## C3IN in P21/m, at 6 GPa
HSE06+BSE results
binding energy Eb of the lowest-energy direct exciton: 0.775 eV
refractive index at λ = 589 nm from the Bethe–Salpeter equation: 2.534